Calculated properties

Task: estimate the r2SCAN meta-GGA result for a C_Ti center in anatase TiO2 (I4_1/amd, #141).
Answer: number of unpaired spins in charge state +4 0.0, number of unpaired spins in charge state +3 1, number of unpaired spins in charge state +2 0.0 and number of unpaired spins in charge state 0 0.0

Task: estimate the LAK on r2SCAN geometries result for an O atom (bonded to 4 Zn; 3.20 Å from the defect) at an O vacancy (charge +2; the missing O was bonded to 4 Zn; nearest metals Zn at 1.9 Å, Zn at 2.3 Å, Zn at 2.3 Å, Zn at 2.6 Å and Zn at 3.1 Å) in amorphous In-Zn mixed oxide with a molar In-to-Zn ratio of 1:5 (remark: such values missed their lab check; a learned potential made the glass).
Answer: C_Q (e²qQ/h) of ¹⁷O 2.91 MHz

Q: What does TASK on r2SCAN geometries give for Si3Ge (P-4m2) with P on 6.25% of the Ge sites (7.5×10²⁰ cm⁻³) (ordered alloy, periodic array of neutral dopants, at the undoped r2SCAN lattice, no spin-orbit coupling) (remark: not checked against measurements)?
A: The number of delocalised electrons contributed per dopant is 1.

Q: What does transition-state theory on r2SCAN+rVV10 give for the reaction SiH2Cl2(g) → SiHCl2* + H* (dissociative adsorption; SiHCl2 goes to the C atom and H to the Si atom) at the two atoms of one dimer (bare Si and bare C) on clean Si(001)-2×1 (2.36 nm² cell) (remark: this method missed its lab check on barriers)?
A: The log10 of the rate constant in s⁻¹ from the adsorbed state at 800 °C is 10.7 and the log10 of the rate constant in s⁻¹ from the adsorbed state at 1000 °C is 10.9.

Task: estimate the scalar-relativistic Hartree-Fock result for a neutral Al atom interacting with a neutral Ar atom in vacuum (lowest electronic state found, relative to the separate atoms) (remark: not checked against measurements).
Answer: interatomic potential at 2.6 Å 0.577 eV, interatomic potential at 2.8 Å 0.357 eV, interatomic potential at 3 Å 0.218 eV and interatomic potential at 3.25 Å 0.115 eV

Task: estimate the r2SCAN + a Boltzmann size-effect model result for Lu1 Si1 (Cmcm, #63) ((011) top surface, current in that plane and perpendicular to [100], single crystal with fully diffuse surfaces) (remark: not checked against measurements; its bulk resistivity comes from a calculation that missed its lab check).
Answer: ρ(295 K) of a square wire, w = h = 5 nm 93.8 μΩ cm, ρ(295 K) of a square wire, w = h = 10 nm 60.0 μΩ cm and ρ(295 K) of a square wire, w = h = 20 nm 43.4 μΩ cm

Q: What does rev-vdW-DF2//r2SCAN+rVV10 give for the reaction Ru(dmbd)(CO)3 → C9H9O3Ru* + H* (dissociative adsorption; dmbd = 2,3-dimethylbutadiene) on pristine Ru(0001) surface (1.01 nm² cell) (remark: r2SCAN+rVV10 missed its lab check on barriers; a further reaction gives a lower product; a lower path may exist; other bonds change too)?
A: The reverse activation barrier Ea(rev) is 1.63 eV.

Task: estimate the transition-state theory on rev-vdW-DF2//r2SCAN+rVV10 result for the reaction MoO2Cl2 → MoO2Cl* + Cl* at a full inhibitor layer of 3-hexyne (bound by hexyne → C6H9* + H*; 2.6 per nm²), less one molecule per cell, on clean C54-TiSi2(001) (1.57 nm² cell, gas at 10 Pa) (remark: not checked against measurements; its electronic state is in doubt; the slab has a lower form; with estimated vibrations).
Answer: Ea(from adsorbed state, 400 °C) in the Arrhenius rate law 1.22 eV, log10 of the first-order rate constant for reaction of the adsorbed species, in s⁻¹, at 400 °C 4.1 and base-10 logarithm of the per-site forward rate in s⁻¹ at 400 °C, assuming no reverse reaction 3.8

Task: estimate the HSE06 on r2SCAN+rVV10 geometries result for monoclinic (P21/c) Hf0.5Zr0.5O2 with Er on 18.8% of the cation sites and compensating vacancies on 4.69% of the O sites (stress-free, one quasi-random Hf13Zr13Er6O61 cell) (remark: not checked against measurements; the polar phase is strongly distorted; a more distorted form of the stress-free polar phase is lower; 4f levels left out).
Answer: highest occupied energy level vs. that of the polar Pca2_1 polymorph, aligned on the anions -0.06 eV and conduction band minimum relative to that of the polar Pca21 phase (aligned at the anions) -0.24 eV

Task: estimate the GGA-PBEsol result for B solute at the Σ9(221)[1-10] STGB in fcc Cu (one solute atom per 0.77 nm²) (remark: only its sign in r2SCAN was checked against measurements).
Answer: Rice-Wang change in work of separation per solute atom, solute left in its as-cleaved position (negative if embrittling) 0.77 eV

Task: estimate the HSE06 hybrid DFT result for a missing O atom near the interface of Al2O3 with 4H-SiC(0001) (3.1 Å into the amorphous Al2O3 from interface 2, the C face, (000-1), of 4H-SiC against Al2O3, at a site bonded to 3 Al) (remark: one site in one model; a nearby site is lower; a lower state of another sort isn't counted; this method missed its lab check).
Answer: thermodynamic charge-state transition energy (+1/0) measured from the valence band top of 4H-SiC 1.53 eV, ε(+1/0) relative to the conduction band minimum of 4H-SiC, measured downward 1.60 eV, thermodynamic charge-state transition energy (+1/0) measured from the valence band top of amorphous Al2O3 3.70 eV and E_CBM(a-Al2O3) − ε(+1/0) 1.74 eV

Q: What does PBE0-D3(BJ)//ωB97X-D3(BJ) give for the gas-phase dissociative ionization e⁻ + MoCpH(CO)3 → MoCpH(CO)2⁺ + CO + 2 e⁻ (remark: not checked against measurements)?
A: The thermochemical threshold at 0 K is 9.54 eV.

Q: What does r2SCAN+rVV10 give for one Nb atom on a freestanding ML h-BN membrane with a tetra-vacancy (N site and its three nearest-neighbour sites empty) (where it lands) (remark: this method missed its lab check)?
A: The absolute out-of-plane displacement from the sheet mid-plane is 0.00 Å.

Task: estimate the HISS result for host-network oxygen near the interface of a-InGaZn4O7 covered by a-HfO2 (4.0 Å into the amorphous InGaZn4O7 from interface 2, total charge +1, reaction: O-H → H on another O, sought towards the channel's middle) (remark: one path at one site in one model; not checked against measurements).
Answer: forward barrier height 0.37 eV, backward barrier 0.24 eV and energy of the final state relative to the initial state 0.12 eV

Q: What does RPBE//r2SCAN+rVV10 give for the reaction Cr(acac)2* + Hacac(g) → Cr(acac)3* + H* (on O) at a top Cr atom (originally bonded to 5 O) on pristine Cr2O3(01-12) surface (1.32 nm² cell) (remark: not checked against measurements; a state may be metastable; crowded by its periodic images)?
A: The ligand-uptake reaction energy is 0.54 eV.

Q: What does LAK on r2SCAN geometries give for an O atom (bonded to 4 In; to 3 In without the defect; 2.70 Å from the defect) at interstitial H (charge -1; as H on metal; nearest metals In at 1.8 Å, In at 2.2 Å, In at 2.5 Å, In at 3.0 Å and In at 3.1 Å) in amorphous In-Ga mixed oxide with a molar In-to-Ga ratio of 3:1 (remark: such values missed their lab check; a learned potential made the glass; usually not the lowest form at this charge)?
A: The C_Q (e²qQ/h) of ¹⁷O is -2.29 MHz.